Computed values

crystal & space group & method & bulk modulus [GPa] \\
\hline
tetragonal Ga4ZrY & I-4m2 & r2SCAN & 83 \\
RbNaDy2O4 & P63/mmc & PBEsol & 86 \\
gamma-CuTi & P4/nmm & r2SCAN & 145 \\
tetragonal GaHf3Ge3SiTe & I-4m2 & r2SCAN+rVV10 & 72 \\